First-principles data

When Rh substituting for W in WP2 (space group C2/m) (1 in 12) is calculated with PBEsol, the energy of substitution is 0.5 eV.
When Si-site Cr in beta-cristobalite silicon dioxide (space group No. 122) (site fraction 1/16) is calculated with r2SCAN+rVV10, the total spin magnetic moment of the cell is 2 Bohr magnetons and the maximum atom-resolved spin moment is 1.612 Bohr magnetons.
We ran PBEsol on tetragonal Zr₄WZn₃ (space group No. 123) and found that its elastic stiffness constant C33 is 150.2 GPa, its elastic stiffness constant C44 is 64.49 GPa, its Hill-averaged Poisson ratio is 0.321, its longitudinal sound speed in the polycrystalline material is 4.756 km/s, its polycrystalline transverse sound velocity is 2.443 km/s and its Debye temperature ΘD from the average sound velocity is 310.5 K.
When a freestanding sheet of orthorhombic Sn₃ZnO₄ (space group No. 38) (1-layer) is calculated with LDA, the electron effective mass is 0.64 m_0.
When monoclinic B₄PAs₂Sb(0 1 0) (space group No. 8) (d_slab = 6.8 Å) is calculated with EV93, the ionization energy is 4.9 eV.
We ran r2SCAN+D3(BJ) on Hf2TaSSe5 (space group Cm) and found that its DOS within ~0.2 eV of EF is 0.312 states/eV per atom.
When trigonal Co₂Ag(101̄0) (space group No. 164) (d_slab = 4.5 Å) is calculated with HISS, the total magnetic moment per atom is 1.4 μB/atom.
When a neutral missing N atom in trigonal Hf₃C₂N (space group No. 164) (simulation box of 54 atoms) is calculated with rMS-RPBEl, the DOS within ~0.4 eV of EF is 0.158 states/eV per atom.
When tetragonal ordered Cd₀.₂Zn₀.₈O (space group No. 82) is calculated with r2SCAN, the calculated band gap is 0.8 eV.
We ran BLYP on the (0001) surface of RhCu2 (space group P-3m1) (12.5 Å film) and found that its E_vac − EF is 4.7 eV.
When tetragonal Al₂SiTe(1 1 0) (space group No. 122) (d_slab = 14.7 Å) is calculated with r2SCAN, the electron affinity χ is 4.4 eV.
When Si-site Ru in β-molybdenum disilicide (space group No. 180) (site fraction 1/18) is calculated with SCAN+rVV10 (remark: doubtful: it includes the strain energy of another functional's geometry), the energy of substitution is 2.0 eV.
We ran MACE-MPA-0 (machine-learned potential) on rhombohedral Sc₄Pt₂AuAg (space group No. 166) and found that its lowest zone-center optical phonon frequency (negative if imaginary) is 33.76 1/cm.
We ran AM05 on the neutral Te self-interstitial in monoclinic ordered GeSe₀.₂₅Te₀.₇₅ (space group No. 8) (relative to the pure elements, supercell of 24 atoms) (remark: doubtful: it includes the strain energy of another functional's geometry) and found that its formation energy E_f is 1.7 eV.
When the (100) surface of Pt2GeSn (space group Pmmn) (4.0 Å film) is calculated with r2SCAN, the E_vac − EF is 4.8 eV.
When neutral N in an interstitial position in monoclinic Hf₃CuZn₈ (space group No. 8) (simulation box of 36 atoms) is calculated with r2SCAN, the DOS within ~0.4 eV of EF is 0.484 states/eV per atom.
When Se-site Te (site 3 of 3) in triclinic ordered NbWS₂.₅Se₁.₅ (space group No. 1) (site fraction 1/6) is calculated with rMS-RPBEl (remark: doubtful: it includes the strain energy of another functional's geometry), the energy of substitution is 0.6 eV.
When tetragonal Mg₄NiCu (space group No. 124) is calculated with rev-vdW-DF2, the DOS within ~0.4 eV of EF is 0.380 states/eV per atom.
We ran r2SCAN+rVV10 on neutral Cu in an interstitial position in tetragonal CsAgO (space group No. 139) (simulation box of 36 atoms) and found that its total spin magnetic moment of the cell is 1 Bohr magnetons and its maximum atom-resolved spin moment is 0.185 Bohr magnetons.
When Ir substituting for Sr (9-fold site) in Ruddlesden–Popper Sr3Ti2O7 (space group I4/mmm) (1 in 12) is calculated with mBEEF, the calculated widest band gap in the vicinity of the Fermi level is 1.160 eV and the calculated HOMO-LUMO energy gap ΔEHL is 1.160 eV. When undoped Sr3Ti2O7 (layered perovskite, I4/mmm) is measured, the band gap is 3.2 eV.
We ran HSE06 on Cs2HfBrCl4I (space group I4mm) and found that its calculated band gap is 4.3 eV.
We ran optPBE-vdW on trigonal In₇NiSe₈ (space group No. 156) (small pair separation) (remark: doubtful: the moment doesn't fit the electron count, so bands are partly filled on this k-mesh) and found that its total spin magnetic moment of the cell is 3.763 Bohr magnetons and its maximum atom-resolved spin moment is 1.113 Bohr magnetons.
When Sr substituting for Ba (10-fold site) in Ba2V3O9 (space group P21) (1 in 4) is calculated with HSE06 (remark: doubtful: it includes the strain energy of another functional's geometry), the energy of substitution is 0.2 eV.
We ran r2SCAN on a neutral Rh-on-Ni antisite in Hf3Rh3Ni2B (space group P-62m) (27-atom cell, from the pure elements) and found that its formation energy E_f is -0.1 eV.
When tetragonal WAl(1 0 1) (space group No. 129) (d_slab = 11.3 Å) is calculated with r2SCAN, the mean nearest-neighbor separation is 2.635 Å, the distance between the top and bottom atomic planes of the slab is 10.14 Å and the shortest nearest-neighbor distance is 2.489 Å.
We ran WC on tetragonal Cs₄RhO₄ (space group No. 87) (remark: not the ground state; doubtful: it includes the strain energy of another functional's geometry) and found that its enthalpy of formation is -1.3 eV atom⁻¹.
When Co-site Mn in cubic Ir₇Co (space group No. 225) (site fraction 1/4) is calculated with r2SCAN (remark: doubtful), the total spin magnetic moment of the cell is 14.19 Bohr magnetons.
We ran LDA on trigonal Ta₁₁CdSe₂₄ (space group No. 157) and found that its DOS within ~0.4 eV of EF is 0.649 states/eV per atom.
We ran HSE06 on Ga substituting for Si in HfRh4Zn2Si (space group P4/mmm) (1 in 4) and found that its energy of substitution is -0.1 eV.
When cubic NbFeIrAl(1 1 0) (space group No. 216) (d_slab = 4.3 Å) is calculated with PBEsol+DMFT, the maximum long-time d-shell magnetic moment in the paramagnetic phase is 1.244 Bohr magnetons, the max. instantaneous d moment is 2.154 Bohr magnetons and the quasiparticle mass enhancement is 2.038.
We ran SOGGA on Sr-site Ag in orthorhombic Sr₂Cu₃O₅ (space group No. 65) (site fraction 1/8) and found that its DOS within ~0.4 eV of EF is 0.321 states/eV per atom.
We ran r2SCAN on Nb-site Al in A15 Nb₃Pt (space group No. 223) (site fraction 1/24) and found that its cell length a is 5.163 Å, its average distance from the impurity site to the 14 nearest atoms is 2.988 Å and its lattice volume change on a per-atom basis is -0.468 %.